compound	symmetry	system	theory	remark	result
1T-TiSe2	-	two-dimensional crystal, layer count 4	DFT (LDA)	-	density of states within about 0.2 eV of the Fermi level 0.323 states/eV per atom
HfTe2	P-3m1	sheet, 3 layers	DFT (LDA)	-	density of states within about 0.2 eV of the Fermi level 0.291 states/eV per atom
palladium nickel silicide (PdNiSi2)	P21/m	(001) facet, 17.5 Å thick	DFT (r2SCAN)	-	density of states within about 0.2 eV of the Fermi level 0.342 states/eV per atom
tantalum niobium carbide (Ta2NbC3)	P-62m	-	DFT (r2SCAN)	-	density of states within about 0.2 eV of the Fermi level 0.515 states/eV per atom
AuCuSn2	P-3m1	(11-20) surface, 8.6 Å film	DFT (PBEsol)	-	density of states within about 0.2 eV of the Fermi level 0.447 states/eV per atom
(111) Rh surface	-	4.4 Å thick	DFT (PBEsol)	doubtful	density of states within about 0.2 eV of the Fermi level 1.861 states/eV per atom
ordered PtGe0.5Si0.5	Pmc21	-	DFT (PBEsol)	-	density of states within about 0.2 eV of the Fermi level 0.232 states/eV per atom
(10-10) omega-Ti surface	-	16.7 Å thick	DFT (PBE)	-	density of states within about 0.2 eV of the Fermi level 1.284 states/eV per atom
4H-NbSe2	-	two-dimensional crystal, layer count 4	rev-vdW-DF2	-	density of states within about 0.2 eV of the Fermi level 0.924 states/eV per atom
Pt-Ag-Cu compound PtAg3Cu4	R3m	(11-20) facet, 6.8 Å thick	DFT (r2SCAN)	-	density of states within about 0.2 eV of the Fermi level 0.292 states/eV per atom
titanium nitride (TiN)	-	(001) facet, 6.3 Å thick	WC	-	density of states within about 0.2 eV of the Fermi level 0.397 states/eV per atom
Ni2B	I4/mcm	(101) surface, 4.8 Å film	vdW-DF-cx	doubtful	density of states within about 0.2 eV of the Fermi level 0.511 states/eV per atom
(110) fct PtCo surface	-	7.6 Å thick	rVV10	-	density of states within about 0.2 eV of the Fermi level 1.525 states/eV per atom; spin polarisation near the Fermi level -63.77 %; largest spin moment on one atom 2.005 μB
hafnium tungsten oxide (HfWO4)	Cmmm	(010) facet, 10.4 Å thick	DFT (LDA)	-	density of states within about 0.2 eV of the Fermi level 0.690 states/eV per atom
(010) V2Hf2CN3 surface	C2/m	4.6 Å thick	DFT (PBEsol)	-	density of states within about 0.2 eV of the Fermi level 0.693 states/eV per atom
platinum nickel silicide (PtNiSi2)	P4mm	-	DFT (PBEsol)	-	density of states within about 0.2 eV of the Fermi level 0.254 states/eV per atom; mean Fermi velocity 5.726 10⁵ m/s